Calculated properties

With PBEsol, we obtain for V<sub>5</sub>Ru<sub>3</sub> (P4/mmm) a c<sub>33</sub> of 417.7 GPa, a c<sub>44</sub> of 103.2 GPa, a Poisson's ratio (Voigt–Reuss–Hill average) of 0.321, a longitudinal sound velocity v<sub>l</sub> (polycrystalline) of 6.716 km/s, a v<sub>t</sub> (polycrystal) of 3.446 km/s and a Debye temperature from elastic constants of 488.6 K.
With r2SCAN, we obtain for Sc3Ni2Ag3 (P-62m) a c<sub>33</sub> of 121.4 GPa, a c<sub>44</sub> of 39.95 GPa, a Poisson's ratio (Voigt–Reuss–Hill average) of 0.333, a longitudinal sound velocity v<sub>l</sub> (polycrystalline) of 4.654 km/s, a v<sub>t</sub> (polycrystal) of 2.332 km/s and a Debye temperature from elastic constants of 301.1 K.